Simulation summary

crystal	method	remark	standard deviation over sites of the filled Kohn-Sham level of H (charge -1) [eV]
H_i defect in amorphous In-Ge oxide, cation ratio In:Ge = 5:1	DD-PBE0	a learned potential made the glass; leaves out levels buried in the valence band	0.18
interstitial H in amorphous In-Sn-Zn-O with an In:Sn:Zn atomic ratio of 1:1:1	HSE06 (relaxed in HSE06)	a learned potential made the glass; probably too shallow; leaves out levels buried in the valence band	0.19